{"formula": "CHCHCCHO on Rh(100)", "xc": "rev-vdW-DF2", "remark": "this method missed its lab check", "formation energy relative to CH₄(g), H₂O(g) and H₂(g) [eV]": 3.43}
{"formula": "SiH₃SiHSiH₃ adsorbed on Si-terminated Mo₃Si(110) precovered with 14.8 F per nm²", "case": "1.35 nm² surface supercell", "xc": "r²SCAN+rVV10//rev-vdW-DF2", "remark": "the same calculation in rev-vdW-DF2 missed its lab check on clean surfaces; the surface itself rearranges; the layer rearranges into a lower form than its reference; may include a further rebuilding of the surface", "reaction energy of formation from gaseous SiH₄ and gaseous H₂ [eV]": 0.01}
{"formula": "interstitial H near the interface of SiO2 on relaxed Si0.5Ge0.5(001)", "case": "8.6 Å into the Si0.5Ge0.5 from interface 1, bonded to 2 Si at charge +1, bonded to 1 Si at charge -1, Fermi level at the VBM of Si0.5Ge0.5, against H2 molecules", "xc": "hybrid DFT (HSE06)", "remark": "one site in one model; not checked against measurements", "E_f (q = +1) [eV]": 1.11, "E_f (q = 0) [eV]": 1.76, "E_f (q = -1) [eV]": 1.86}
{"formula": "CH3CH(CH3)N adsorbed on Al/Cu-terminated θ-CuAl2(101)", "xc": "optB88-vdW//rev-vdW-DF2", "remark": "the same calculation in rev-vdW-DF2 missed its lab check", "formation energy relative to CH₄(g), NH₃(g) and H₂(g) [eV]": 0.97}
{"formula": "NH₂NH on the Ru(0001) surface at a cod precoverage of 1.3 molecules nm⁻²", "case": "1.59 nm² cell, cod: 1,5-cyclooctadiene", "xc": "RPBE//rev-vdW-DF2", "remark": "the same calculation in rev-vdW-DF2 missed its lab check on clean surfaces", "reaction energy of formation from gaseous NH₃ and gaseous H₂ [eV]": 1.46}
{"formula": "additional H adatom on Ir(211) already carrying 5.5 H atoms/nm²", "case": "1.09 nm² surface supercell", "xc": "r²SCAN+rVV10//rev-vdW-DF2", "remark": "the same calculation in rev-vdW-DF2 missed its lab check on clean surfaces", "reaction energy of formation from gaseous H₂ [eV]": -0.58, "coverage-induced change in adsorption energy from the clean surface (positive if weaker) [eV]": 0.33}
{"formula": "an O vacancy near the interface of amorphous La2O3 on amorphous SiO2", "case": "0.8 Å into the amorphous La2O3 from interface 2, at a site bonded to 3 La + 1 Si, Fermi level at the VBM of amorphous La2O3, against O2 molecules", "xc": "HISS", "remark": "one site in one model; not checked against measurements", "E_f (q = 0) [eV]": 6.10}
{"formula": "CHCN* on Al-terminated NiAl(100)", "xc": "optB88-vdW//rev-vdW-DF2", "remark": "the same calculation in rev-vdW-DF2 missed its lab check", "formation energy relative to CH₄(g), NH₃(g) and H₂(g) [eV]": 1.82}
{"formula": "interstitial molecular O₂ in amorphous indium zinc oxide (In:Zn = 1:2)", "case": "void-adjacent sites (mean), Fermi energy at the CB minimum, w.r.t. O₂ gas", "xc": "HSE06 (relaxed in HSE06)", "remark": "a learned potential made the glass; not checked against measurements, and a related check on crystals missed; without dispersion", "E_f (q = 0) [eV]": 1.48}
{"formula": "C vacancy near the SiO₂ interface on both polar faces of 4H-SiC (model 3)", "case": "3.2 Å into the 4H-SiC from interface 2, the C face, (000-1), of 4H-SiC against SiO2, at a site bonded to 4 Si, Fermi level at the VBM of 4H-SiC, against graphite", "xc": "HISS", "remark": "one site in one model; not checked against measurements", "E_f (q = +2) [eV]": 1.63}
{"formula": "interstitial H near the interface of HfO2 on GaN(0001)", "case": "1.2 Å into the GaN from interface 1, the Ga face, (0001), of GaN against HfO2, bonded to 1 N at charge +1, bonded to 1 Ga + 1 Hf at charge -1, Fermi level at the VBM of GaN, against H2 molecules", "xc": "DFT (r2SCAN)", "remark": "one site in one model; not checked against measurements", "E_f (q = +1) [eV]": -0.46}
{"formula": "adsorbed CH on CoSi(100) (mixed Co/Si termination, 15.4 Si/nm² preadsorbed)", "case": "1.17 nm² surface supercell", "xc": "r²SCAN+rVV10//rev-vdW-DF2", "remark": "the same calculation in rev-vdW-DF2 missed its lab check on clean surfaces; the slab's lower magnetic state isn't used", "reaction energy of formation from gaseous CH₄ and gaseous H₂ [eV]": 0.34, "coverage-induced change in adsorption energy from the clean surface (positive if weaker) [eV]": -0.90}
{"formula": "CHCHCHC on the Al/Ru-terminated (110) surface of RuAl", "xc": "rev-vdW-DF2", "remark": "this method missed its lab check", "reaction energy of formation from gaseous CH₄ and gaseous H₂ [eV]": 3.97}
{"formula": "N on O's site near the interface of amorphous Al2O3 on amorphous InGaZn4O7", "case": "0.3 Å into the amorphous Al2O3 from interface 1, at a site bonded to 1 Al + 1 Ga + 2 Zn, Fermi level at the VBM of amorphous InGaZn4O7, against N2 molecules and O2 molecules", "xc": "hybrid DFT (HSE06)", "remark": "one site in one model; not checked against measurements", "E_f (q = -1) [eV]": 6.02}
{"formula": "O_i point defect near the interface of a-HfO₂ on a-InGa₃Zn₂O₈", "case": "0.1 Å into the amorphous HfO2 from interface 2, bonded to 1 Hf + 2 O at charge +2, bonded to 2 Hf + 1 In at charge -2, Fermi level at the VBM of amorphous InGa3Zn2O8, against O2 molecules", "xc": "DFT (r2SCAN)", "remark": "one site in one model; not checked against measurements", "E_f (q = +1) [eV]": 0.67, "E_f (q = 0) [eV]": 0.44, "E_f (q = -1) [eV]": 1.54}
{"formula": "SiHI₂ on the Si/Ti-terminated (0001) surface of Ti₅Si₃", "xc": "RPBE//rev-vdW-DF2", "remark": "the same calculation in rev-vdW-DF2 missed its lab check; the program warned about an electronic state; some starts fell apart, so it may be short-lived", "formation energy relative to HI(g), SiH₄(g) and H₂(g) [eV]": -3.13}
{"formula": "O_i point defect near the interface of a-Al₂O₃ on a-InGa₃Zn₂O₈", "case": "0.9 Å into the amorphous InGa3Zn2O8 from interface 2, bonded to 1 Al + 1 Ga + 1 O at charge +2, bonded to 1 Ga + 1 In + 1 Zn at charge -2, Fermi level at the VBM of amorphous InGa3Zn2O8, against O2 molecules", "xc": "HISS", "remark": "one site in one model; the defect moves or rebonds away from this site; not checked against measurements", "E_f (q = +1) [eV]": -0.01}
{"formula": "interstitial O near the interface of orthorhombic Hf0.5Zr0.5O2(100) on amorphous SiO2", "case": "3.0 Å into the orthorhombic Hf0.5Zr0.5O2 from interface 2, bonded to 1 Hf + 2 Zr at charge +1, bonded to 1 Hf + 2 Zr at charge -2, Fermi level at the VBM of orthorhombic Hf0.5Zr0.5O2, against O2 molecules", "xc": "DFT (r2SCAN)", "remark": "one site in one model; the defect moves or rebonds away from this site; not checked against measurements", "E_f (q = 0) [eV]": 1.12}
{"formula": "O vacancy in the interfacial region between HfO₂ and the Ga-terminated GaAs(001) substrate", "case": "0.4 Å into the amorphous HfO2 from interface 2, the lower cation-terminated (001) face of GaAs against HfO2, at a site bonded to 2 Ga + 1 Hf, Fermi level at the VBM of GaAs, against O2 molecules", "xc": "HISS", "remark": "one site in one model; a lower structure may be missing; not checked against measurements", "E_f (q = +2) [eV]": 3.78}
{"formula": "interstitial Si near the interface of SiO2 on Si(001) (model 3)", "case": "2.3 Å into the amorphous SiO2 from interface 1, bonded to 2 O + 2 Si at charge +2, bonded to 3 Si at charge -2, Fermi level at the VBM of Si, against Si", "xc": "hybrid DFT (HSE06)", "remark": "one site in one model; includes a wider rearrangement of the stack; the defect moves or rebonds away from this site; its depth differs with its charge; not checked against measurements", "E_f (q = +2) [eV]": 1.74, "E_f (q = +1) [eV]": 1.87}
{"formula": "interstitial C near the interface of Al2O3 on 4H-SiC(0001)", "case": "1.0 Å into the amorphous Al2O3 from interface 1, the Si face, (0001), of 4H-SiC against Al2O3, bonded to 1 O + 1 Si at charge +2, bonded to 1 Al + 1 H + 1 O + 1 Si at charge -2, Fermi level at the VBM of 4H-SiC, against graphite", "xc": "HISS", "remark": "one site in one model; includes a wider rearrangement of the stack; the defect moves or rebonds away from this site; not checked against measurements", "E_f (q = -1) [eV]": 6.70}
{"formula": "CH₂C(CH₂)NCHC adsorbed on the Si-terminated NiSi₂(111) surface precovered with 15.6 Si atoms/nm²", "case": "1.15 nm² surface supercell", "xc": "optB88-vdW//rev-vdW-DF2", "remark": "the same calculation in rev-vdW-DF2 missed its lab check on clean surfaces; the surface itself rearranges", "formation energy relative to CH₄(g), NH₃(g) and H₂(g) [eV]": 6.39, "coverage-induced change in adsorption energy from the clean surface (positive if weaker) [eV]": 0.42}
{"formula": "interstitial molecular O₂ in amorphous indium gallium oxide (In:Ga = 3:1)", "case": "at a site beside a void where it rests at charge 0 as a triplet O₂ molecule, O–In bonds of 2.36 Å and 2.50 Å, Fermi level at the conduction band minimum, against O₂ gas", "xc": "DFT (r2SCAN)", "remark": "a learned potential made the glass; not checked against measurements, and a related check on crystals missed; without dispersion; one site in one model; includes a lasting rearrangement of the glass", "E_f (q = -1) [eV]": 0.23, "E_f (q = -2) [eV]": 0.00}
{"formula": "Mo(PF₃)₃* on Si-terminated Mo₅Si₃(110)", "xc": "r²SCAN+rVV10//rev-vdW-DF2", "remark": "the same calculation in rev-vdW-DF2 missed its lab check", "formation energy referenced to solid Mo and gas-phase HF, PH₃ and H₂ [eV]": -8.00}
{"formula": "SiIOCH(CH₂N(CH₃)₂)(CH₃) on the Ni/Si-terminated (010) surface of NiSi (axes b < a < c)", "xc": "RPBE//rev-vdW-DF2", "remark": "the same calculation in rev-vdW-DF2 missed its lab check; some starts fell apart, so it may be short-lived", "formation energy (against CH4(g), NH3(g), H2O(g), SiH4(g), HI(g) and H2(g)) [eV]": 4.10}
{"formula": "Al-terminated Ni₂Al₃(101̄1) surface with adsorbed Al(N(CH₃)₂)F", "xc": "r²SCAN+rVV10//rev-vdW-DF2", "remark": "the same calculation in rev-vdW-DF2 missed its lab check", "energy of formation from Al(s), CH₄(g), NH₃(g), HF(g) and H₂(g) [eV]": -1.35}
{"formula": "O interstitial in amorphous In-Ga-O (In:Ga = 1:5)", "case": "at a site where it rests at charge 0 as a peroxide ion, with O bonded to Ga at 1.87 Å, Ga at 2.12 Å, and O bonded to Ga at 1.89 Å, Fermi level at the conduction band minimum, against ½O2", "xc": "hybrid DFT (HSE06)", "remark": "a learned potential made the glass; not checked against measurements, and a related check on crystals missed; one site in one model; includes a lasting rearrangement of the glass", "E_f (q = -2) [eV]": -1.90}
{"formula": "Ge vacancy near the SiO₂ interface with fully relaxed (001)-oriented Si₀.₂₅Ge₀.₇₅", "case": "interface 2, 9.0 Å into the Si₀.₂₅Ge₀.₇₅, site coordinated by 3 Ge and 1 Si, Fermi level at the valence-band maximum of Si₀.₂₅Ge₀.₇₅, relative to Ge", "xc": "HISS", "remark": "one site in one model; not checked against measurements", "E_f (q = -4) [eV]": 7.80}
{"formula": "SiHCl2 adsorbed on Si-terminated PtSi(011) (axes b < a < c) precovered with 3.8 CH3 per nm²", "case": "1.58 nm² surface supercell", "xc": "optB88-vdW//rev-vdW-DF2", "remark": "the same calculation in rev-vdW-DF2 missed its lab check on clean surfaces", "formation energy relative to HCl(g), SiH₄(g) and H₂(g) [eV]": -2.78, "coverage-induced change in adsorption energy from the clean surface (positive if weaker) [eV]": -0.06}
{"formula": "CF₂C(O)CC(CF₂)O* on Al/Cu-terminated η2-CuAl(001), Miller indices in the b < c < a setting", "xc": "optB88-vdW//rev-vdW-DF2", "remark": "the same calculation in rev-vdW-DF2 missed its lab check", "ΔE_form (ref. H₂O(g), CH₄(g), HF(g), H₂(g)) [eV]": 7.75}
{"formula": "Al(CH3)2 adsorbed on Al-terminated D023-ZrAl3(110)", "xc": "rev-vdW-DF2", "remark": "this method missed its lab check; some starts fell apart, so it may be short-lived", "ΔEf (vs. Al(s), CH₄(g), H₂(g)) [eV]": 0.54}
{"formula": "IrCl adsorbed on an IrSi(011) slab (axes b < a < c), Si-terminated and precovered with 2.5 Cl per nm²", "case": "1.57 nm² surface supercell", "xc": "optB88-vdW//rev-vdW-DF2", "remark": "the same calculation in rev-vdW-DF2 missed its lab check on clean surfaces", "ΔEf (vs. Ir(s), HCl(g), H₂(g)) [eV]": -0.39, "coverage-induced change in adsorption energy from the clean surface (positive if weaker) [eV]": -0.05}